Calculated properties

1. intact Si–O bond close to the interface between amorphous SiO₂ and the amorphous InGaZnO₄ beneath it (model 2), 0.8 Å into the amorphous SiO2 from interface 2, total charge 0, reaction: Si-O + H2O → Si-OH + H-O: RPBE (remark: one path at one site in one model; an end point may not be fully relaxed; more than one step, with one saddle converged; the path dips below its end; no saddle lies above both ends; not checked against measurements) reverse barrier 0.00 eV
2. amorphous Si₃N₄ surface with 4.3 NH₂ nm⁻² and 4.3 NH nm⁻², reaction N-H* + Hf(NMe2)4 → N-Hf(NMe2)3* + HNMe2 (Hf(NMe2)4 = tetrakis(dimethylamido)hafnium) at a full inhibitor layer of 2,2,6,6-tetramethyl-3,5-heptanedione (enol) (bound by Hthd + NH2* → C11H19O2* + NH3; 1.7 per nm²), less one molecule per cell,, 1.16 nm² slab cell, gas phase at 10 Pa: transition-state theory on ωB97M-V//r2SCAN+rVV10 (remark: not checked against measurements; its edge-sharing tetrahedra may be unusually reactive; one patch of a glass that a learned potential made; the reference layer relaxed to a lower form; the slab has a lower form; with estimated vibrations) log10 of the net rate per site in s⁻¹, ignoring competing reactions (150 °C) -6.6, log10 of the net rate per site in s⁻¹, ignoring competing reactions (250 °C) -6.8, log10 of the net rate per site in s⁻¹, ignoring competing reactions (350 °C) -7.0
3. dried amorphous SiO₂ surface with strained, exposed Si and a free OH density of 1.4 nm⁻², surface O atom (bonded to Si, and to B of the adsorbate; 0.9 Å below the adsorbate-free surface's top heavy atom) beside reacted BF3 (split into BF2 (on O) and F (on Si)), at a coverage of 0.69/nm²: HSE06 ΔSCF on r2SCAN+rVV10 geometries (remark: its lab check passed, but had no case like this; one small patch, and a learned potential made the glass; the surface is metastable, as it has a lower form; other products may be lower) core-level O 1s binding energy (from the vacuum level of the adsorbate-free surface, calibrated to one measured line) 538.98 eV, core-level O 1s binding-energy shift (relative to the substrate's own line) 0.82 eV
4. bare Cu(111), reaction HfCp(NMe2)3 → C11H22HfN3* + H* (by C-H scission; HfCp(NMe2)3 = (cyclopentadienyl)tris(dimethylamido)hafnium) at a full inhibitor layer of hexafluoroacetylacetone (enol) (bound by Hhfac → C5HO2F6* + ½ H2; 2.7 per nm²), 1.48 nm² cell: optB88-vdW//r2SCAN+rVV10 (remark: not checked against measurements; a product has no bond to the surface, and might desorb; the inhibitors move aside, over an unknown barrier) reaction energy (from the separated reactants to the adsorbed products) -0.68 eV